Simulation summary

Rb2Mn3O4 in C2/c by r2SCAN+U -> gap slope with pressure 27.4 meV/GPa, calculated gap slope with log volume -1.40 eV, calculated least direct gap slope with log volume -1.91 eV, log moment slope with log volume 0.10, hydrostatic bulk modulus 51.2 GPa
KMgCl3 in Pm-3m by r2SCAN meta-GGA -> gap slope with pressure 143 meV/GPa, calculated gap slope with log volume -5.14 eV, calculated least direct gap slope with log volume -5.53 eV, hydrostatic bulk modulus 35.9 GPa
CsFeS2 in Immm by r2SCAN+rVV10 -> gap slope with pressure -16.6 meV/GPa, calculated gap slope with log volume 0.32 eV, calculated least direct gap slope with log volume 0.33 eV, log moment slope with log volume 0.19, hydrostatic bulk modulus 19.5 GPa
Li2ZrN2 in P-3m1 by r2SCAN meta-GGA -> gap slope with pressure 2.7 meV/GPa, calculated gap slope with log volume -0.37 eV, calculated least direct gap slope with log volume 0.14 eV, hydrostatic bulk modulus 138 GPa
Y2I3 in C2/m by r2SCAN+rVV10 -> gap slope with pressure -26.8 meV/GPa, calculated gap slope with log volume 0.41 eV, calculated least direct gap slope with log volume 0.53 eV, hydrostatic bulk modulus 15.2 GPa
Mn3Cr3Sn2O16 in Cm by r2SCAN+U -> gap slope with pressure -3.8 meV/GPa, calculated gap slope with log volume 0.54 eV, calculated least direct gap slope with log volume 0.54 eV, log moment slope with log volume 0.53, hydrostatic bulk modulus 140 GPa
VCl4 in P-1 by r2SCAN+U+rVV10 -> gap slope with pressure -97.7 meV/GPa, calculated gap slope with log volume 0.84 eV, calculated least direct gap slope with log volume 0.69 eV, log moment slope with log volume 0.00, hydrostatic bulk modulus 8.6 GPa
Ag2SiSe3 in Cc by r2SCAN+rVV10 -> gap slope with pressure 9.5 meV/GPa, calculated gap slope with log volume -0.35 eV, calculated least direct gap slope with log volume -0.83 eV, hydrostatic bulk modulus 36.5 GPa
ZnIn2Te3Se in P1 by r2SCAN+rVV10 -> gap slope with pressure 43.4 meV/GPa, calculated gap slope with log volume -1.41 eV, calculated least direct gap slope with log volume -1.41 eV, hydrostatic bulk modulus 32.5 GPa
Sr3In(BO3)3 in R-3 by r2SCAN meta-GGA -> gap slope with pressure 72.9 meV/GPa, calculated gap slope with log volume -6.41 eV, calculated least direct gap slope with log volume -7.00 eV, hydrostatic bulk modulus 87.8 GPa
AlNbO4 in Pbcn by r2SCAN meta-GGA -> gap slope with pressure 13.5 meV/GPa, calculated gap slope with log volume -3.41 eV, calculated least direct gap slope with log volume -2.88 eV, hydrostatic bulk modulus 252 GPa
SrLu2O4 in Fd-3m by r2SCAN meta-GGA -> gap slope with pressure 23.5 meV/GPa, calculated gap slope with log volume -2.94 eV, calculated least direct gap slope with log volume -2.84 eV, hydrostatic bulk modulus 125 GPa
Y2InSbO7 in Imma by r2SCAN meta-GGA -> gap slope with pressure 33.4 meV/GPa, calculated gap slope with log volume -5.91 eV, calculated least direct gap slope with log volume -5.91 eV, hydrostatic bulk modulus 177 GPa
Cs2AgNbS4 in Fddd by r2SCAN+rVV10 -> gap slope with pressure 0.9 meV/GPa, calculated gap slope with log volume -0.02 eV, calculated least direct gap slope with log volume -0.01 eV, hydrostatic bulk modulus 18.0 GPa
C16H30N4O2S2 in P-1 by r2SCAN+rVV10 -> gap slope with pressure -62.4 meV/GPa, calculated gap slope with log volume 0.81 eV, calculated least direct gap slope with log volume 0.67 eV, hydrostatic bulk modulus 12.9 GPa
CoB2O4 in C2/c by r2SCAN+U -> gap slope with pressure -17.2 meV/GPa, calculated gap slope with log volume 3.26 eV, calculated least direct gap slope with log volume 3.28 eV, log moment slope with log volume 0.01, hydrostatic bulk modulus 190 GPa